Calculated properties

Formula; Space group; Functional; Remark; Result
ThAuSi; P-6m2; anisotropic Eliashberg theory in PBEsol; -; superconducting temperature by anisotropic Eliashberg theory 7.8 K
Cl2I4W; P-1, triclinic; r2SCAN+rVV10; -; "density 5.55 g/cm³; cohesive energy 2.84 eV/atom"
BBi3Th5; P6_3/mcm, hexagonal; r2SCAN+rVV10; -; "density 11.69 g/cm³; energy above competing phases -42 meV/atom; cohesive energy 5.75 eV/atom; states at Fermi level 0.58 per eV per atom"
Ge2La2Se; R-3m, rhombohedral; r2SCAN+rVV10; -; net magnetic moment 0.00 μB/atom
C2NTh2; C2/m, monoclinic; DFT (r2SCAN); -; "density 10.22 g/cm³; energy above competing phases 21 meV/atom; cohesive energy 7.29 eV/atom; states at Fermi level 0.31 per eV per atom"
B12O36P4Th4; P-1, triclinic; DFT (r2SCAN); without LO-TO splitting; highest zone-center phonon frequency 1577 cm-1
antiperovskite Ca3OPb; -; DFT (r2SCAN); -; formation energy -1.76 eV/atom
yttrium oxybromide (YOBr); P4/nmm, tetragonal; DFT (r2SCAN); -; electronic permittivity 3.89
H4Li2Mg; P4_122, tetragonal; Boltzmann transport at a constant relaxation time (r2SCAN's bands fitted to HSE06's, with spin-orbit coupling); -; "peak power factor with electrons at 600 K for 10 fs 29.0 μW/(cm K²); peak power factor with electrons at 600 K for 10 fs along the best axis 29.2 μW/(cm K²); peak power factor with holes at 600 K for 10 fs 44.6 μW/(cm K²); peak power factor with holes at 600 K for 10 fs along the best axis 50.7 μW/(cm K²); conductivity mass with 10²¹ electrons per cm³ at 600 K 0.73 mₑ; Seebeck coefficient with 10²¹ electrons per cm³ at 600 K from the bands alone -85 μV/K"
B2H8Zn; I4_122, tetragonal; DFT (r2SCAN); -; net magnetic moment 0.00 μB/atom
SrBe2Br6; C2/m; rev-vdW-DF2; -; calculated band gap 3.91 eV
lithium gallate (LiGaO2); Pmc2_1, orthorhombic; a calculation of effective masses (r2SCAN on HSE06's structure, without spin-orbit coupling); -; "hole mass in the lightest direction 1.32 mₑ; hole mass in the heaviest direction 8.62 mₑ; holes' distance to the next band at their edge 0.04 eV; electrons' least distance to the next band, among the states near their edge 2.99 eV; holes' least distance to the next band, among the states near their edge 0.02 eV"